Calculated properties

grain boundary diffusion of Re along the Σ5 (310)[001] symmetric tilt grain boundary in fcc Rh
functional: RPBE
remark: the same calculation in r2SCAN missed its lab check; not relaxed in its magnetic state
segregation energy referenced to the solute's lowest-energy site in bulk Rh (negative values favor segregation): -0.18 eV

Ca diffusion along the Rh(111)/Al-terminated α-Al₂O₃(0001) coincidence interface, surface cell ratio 3:1, misorientation 30°, ε1 = -2.2% and ε2 = -2.2% in Al₂O₃
functional: r2SCAN meta-GGA
remark: this method missed its lab check; an idealized interface; the cell's two interfaces act on each other across the thin layer
segregation energy referenced to the solute's lowest-energy site in bulk Rh (negative values favor segregation): -2.16 eV